compound & space group & method & result \\
\hline
triclinic Ti$_2$Ni$_3$Li$_5$O$_{10}$ & #2 & r²SCAN+U & electron mass (at 21° from [110]) 1.5 m_e; electron mass (at 11° from [1−11]) 3.3 m_e; electron mass (at 25° from [011]) 35 m_e \\
CsYZn2Cl8 & R-3 & r²SCAN+rVV10 & electron mass (in the ab plane) 1.4 m_e; electron mass (along c) 42 m_e \\